{"formula": "a free-standing (111) film of 3 cation layers cut from polar orthorhombic (Pca21) HfO2", "case": "polar axis c, with 4 × (O replaced by 2 F) on each face per 45 Å² cell", "xc": "r²SCAN on r²SCAN+rVV10 geometries", "remark": "not checked against measurements; it may have no barrier to the lower form; only metastable", "vacuum level at the polarization's positive face minus that at its negative face [eV]": -0.65}
{"formula": "unsupported 6-cation-layer (011) slab cleaved from ferroelectric o-ZrO₂ (Pca21)", "case": "polar axis c, with 3 H2O taken up on each face and 1 × (H⁺ taken off on the positive face and H⁺ added on the negative face) per 38 Å² cell", "xc": "LDA on r²SCAN+rVV10 geometries", "remark": "not checked against measurements; some molecules are loosely bound and turn easily; sensitive to the arrangement of H", "vacuum level at the polarization's positive face minus that at its negative face [eV]": -0.82}
{"formula": "a free-standing (0001) film of 6 cation layers cut from wurtzite (P63mc) ZnO", "case": "2×2 cell, with 4 × (OH⁻ added on the positive face and H⁺ added on the negative face) per 36 Å² cell", "xc": "LDA on r²SCAN+rVV10 geometries", "remark": "not checked against measurements; unsure, as the film's gap is nearly or fully closed in r2SCAN+rVV10; without spin, though a triplet is lower in r2SCAN+rVV10; some molecules are loosely bound and turn easily; sensitive to the arrangement of H", "vacuum level at the polarization's positive face minus that at its negative face [eV]": -0.18}